First-principles data

Calculations on Ge2Ti2Te5 (P-3m1) (+3% uniaxial strain along [11-20], other dimensions held) with LDA yield a near-Fermi-level density of states (DOS, window half-width ≈ 0.2 eV) of 0.764 states/eV per atom.